DFT results

formula & system & theory & remark & static dielectric constant perpendicular to c at fixed strain & clamped static relative permittivity along the c axis \\
\hline
wurtzite AlN alloyed with In at 8.33% of cation sites, with In filling contiguous (0001) planes in turn & fully relaxed Al44In4N48 supercell & hybrid DFT (HSE06) & - & 8.04 & 9.35 \\
wurtzite ZnO doped with 50% Mg on the cation sites & (0001) film, ε_xx = ε_yy = -1%, single SQS cell (Zn24Mg24O48) & DFT (r2SCAN) & not checked against measurements & 6.65 & 7.55 \\